Simulation summary

Q: What does r2SCAN meta-GGA give for wurtzite ZnS?
A: The theoretical density is 4.13 g/cc, the decomposition energy (negative if stable) is -597 meV atom⁻¹ and the cohesive energy is 3.19 eV/atom.
When it is measured, the density is 4.089 g/cm³ (wurtzite 2H, X-ray density). When ZnS (zinc blende, F-43m) is measured, the cohesive energy is 609 kJ/mol.